gas-phase dissociative ionization e⁻ + NEtMe2 → NEtMe⁺ (rearranged) + CH3 + 2 e⁻, parent molecule: ethyldimethylamine by B2GP-PLYP-D3(BJ)//ωB97X-D3(BJ) (remark: this method's mean absolute error is over its lab check's limit) => thermochemical threshold energy at 0 K 8.32 eV
reaction C2H4* → 2 CH2* on Sc/Si-terminated ScSi(010) (axes c < a < b) by harmonic transition-state theory on RPBE//rev-vdW-DF2 (remark: the program warned about an electronic state) => log10 of the forward rate constant in s⁻¹ (200 °C) -8.0, log10 of the forward rate constant in s⁻¹ (300 °C) -4.3, log10 of the forward rate constant in s⁻¹ (400 °C) -1.7, log10 of the backward rate constant in s⁻¹ (300 °C, per site at unit coverages) 3.1, log10 of the reaction probability per collision from the gas (300 °C) -17.4
rearranged form of amorphous Si3N4 with F and NH, one impact of a neutral 50 eV Ar atom, incident along the normal, on a line that passes 1.77 Å from H 0.7 Å above the top and 1.30 Å from N at the top, slab at 0 K by r2SCAN molecular dynamics (remark: not checked against measurements; the total energy wasn't well conserved; one trajectory, not a mean; a learned potential made the glass) => kinetic energy of the reflected Ar 2.83 eV, share of its energy that the reflected Ar keeps 5.7 %
beta-Ga2O3 (space group C2/m), B migration by the vacancy mechanism, path: the lowest for long-range travel along one line, on Ga's site, paired with a vacancy of Ga, charge -3 by HSE06 (remark: a rival form or path lies close; not checked against measurements) => migration volume (positive if pressure raises the barrier) -1.2 Å³, slope of the migration barrier with tensile biaxial strain in the (001) plane -4 meV/%, slope of the migration barrier with tensile strain under uniaxial stress along [100] 6 meV/%
cleavage of the Si–N bond by H3PO4 in water for the Si(NH2)3-NHSi(CH3)3 cluster model of SiCN, 3 added explicit waters, c(etchant) = 1 mol/L, along the associative path by r2SCAN-D4/SMD//B3LYP-D4 (remark: this method missed its lab check) => Gibbs energy of the reactant complex relative to the separated reactants (25 °C) -31.2 kJ/mol, Gibbs energy of the first transition state relative to the separated reactants (Si-O forms, 25 °C) -6.3 kJ/mol, Gibbs energy of the first intermediate relative to the separated reactants (adduct, 25 °C) -19.9 kJ/mol, Gibbs energy of the second intermediate relative to the separated reactants (adduct, 25 °C) -55.0 kJ/mol, Gibbs energy of the third intermediate relative to the separated reactants (adduct, 25 °C) -70.9 kJ/mol, Gibbs energy of the fourth transition state relative to the separated reactants (H transfer, 25 °C) -67.4 kJ/mol
ThCr2Si2-type Pd2Sb2Sr, r2SCAN-relaxed structure by r2SCAN => ballistic conductance per area (across the (001) plane) 0.570 ×10¹⁵ S/m², ballistic conductance per area (across the (100) plane) 0.438 ×10¹⁵ S/m², ballistic conductance per area (across the (110) plane) 0.430 ×10¹⁵ S/m², ballistic conductance per area (across the (101) plane) 0.463 ×10¹⁵ S/m², ballistic conductance per area (across the (111) plane) 0.445 ×10¹⁵ S/m²
non-crystalline InGaZnO4 formed by cooling at 3 kelvin per picosecond, Ga atom (bonded to 4 O at 1.82 to 1.88 Å) (the lower in coupling of 2 such), quenched structure 8, no defects by r2SCAN with semicore states (remark: such values missed their lab check; a learned potential made the glass) => quadrupole coupling C_Q of ⁷¹Ga -17.0 MHz
Hf0.5Zr0.5O2:Dy (Pca2₁, 18.8% cation-site substitution, 4.69% of O sites vacant for charge balance), zero stress, one Hf13Zr13Dy6O61 special quasirandom structure (SQS) by PBEsol (remark: the polar phase is strongly distorted; a more distorted form of the stress-free polar phase is lower) => mean static permittivity (at fixed strain) 28.0, static permittivity along the long axis a (at fixed strain) 24.1, static permittivity along b (at fixed strain) 26.8, static permittivity along the polar axis c (at fixed strain) 33.2
amorphous SiCN:H dielectric whose H atomic fraction is 21% (represented by Si46N32C26H28), reaction Si-C + H2O → Si-OH + H-C of one molecule with one Si-C bond, for one 2.08 Å bond taken as typical, with C (coordinated to 1 H and 3 Si, at 93°, 120° and 138° to the bond) displaced from the attacked Si (coordinated to 1 H, 1 N and 2 C) by r2SCAN+rVV10 (remark: barely checked against measurements; the glass is a bond-switching model; this glass's gap and easiest reactions may be those of defects; probably about 0.2 eV too low, to judge by coupled cluster on molecules) => transition-state energy (relative to the free gas and the empty glass) 1.39 eV, activation barrier (from the molecule's lowest state beside the bond) 1.22 eV
electron-induced dipolar dissociation of gaseous YOCl into O⁻ and YCl⁺ by PBE0-D3(BJ)//ωB97X-D3(BJ) (remark: not checked against measurements) => thermochemical threshold energy at 0 K 11.66 eV
bare (110) face of molybdenum, reaction [C6H17N2Si]* + HfCl4 → Cl* + [C6H17N2Si]HfCl3* at a full inhibitor layer of bis(dimethylamino)dimethylsilane (bound by SiMe2(NMe2)2 → SiC6H17N2* + ½ H2; 2.0 per nm²), A = 1.54 nm², P = 10 Pa by transition-state theory on r2SCAN+rVV10 (remark: not checked against measurements; an unconfirmed saddle; the product can fall back, so it assumes a further step that takes 1 s; with estimated vibrations) => log10 of the net rate per site in s⁻¹, ignoring competing reactions (150 °C) -4.2, log10 of the net rate per site in s⁻¹, ignoring competing reactions (250 °C) -4.8, log10 of the net rate per site in s⁻¹, ignoring competing reactions (350 °C) -6.1
polar o-ZrO2 co-doped with cation-site Ga (6.25%) and anion-site F (3.12%), zero external stress, one special quasi-random Zr30Ga2O62F2 cell, domain-wall-free switching with interchange of the spacer and polar layers by r2SCAN (remark: not checked against measurements) => switching barrier 42.3 meV per formula unit, energy of the reversed state relative to the start, with the dopants left in place 34.6 meV per formula unit, spontaneous polarization (half the charge switched along c) 42.9 μC/cm²
bare (110) face of tungsten, full inhibitor layer of 1-hexyne (bound by BuCCH → C6H9* + ½ H2), 1.48 nm² slab cell, inhibitor loading 5.4 molecules/nm² by RPBE//r2SCAN+rVV10 (remark: r2SCAN+rVV10 missed its lab check on layers' densities and losses; the full layer's count is a toss-up) => mean reaction energy per molecule -2.08 eV, reaction energy of putting back the most weakly held molecule -0.21 eV
(101) surface of α-cristobalite SiO2 with 4.9 Q³ silanols/nm², loss peak (mostly the O-H stretch of hydrogen-bonded OH bonded to Si) in the infrared difference spectrum (after less before, reacting groups only, field normal to the surface, 20 cm-1 line width) of the step Hf-O-H* + SiH3(NiPr2) → Hf-O-SiH3* + HNiPr2 (earlier: HfCl4 binds at O-H and loses Cl as HCl, then H2O replaces the grafted group's Cl with OH, releasing HCl (three times)), slab model with a cell area of 1.6 nm² by r2SCAN+rVV10 (remark: such values missed their lab check in r2SCAN+rVV10; the product may have lower forms) => harmonic wavenumber 3357 cm-1
gas-phase dissociation Mo(MeCp)(CO)2(NO) → Mo(MeCp)(CO)(NO) + CO by r2SCAN-D4//ωB97X-D3(BJ) (remark: not checked against measurements) => bond dissociation energy at 0 K 2.42 eV
δ-ZnCl2(100), reaction Zn* + 2 Cl* + 2 CH4(g) → Zn vacancy + Zn(CH3)2(g) + 2 HCl(g) at a top Zn atom (originally bonded to 4 Cl), 1.82 nm² cell by rev-vdW-DF2//r2SCAN+rVV10 (remark: r2SCAN+rVV10 missed its lab check on which materials etch) => overall reaction energy per atom removed 5.12 eV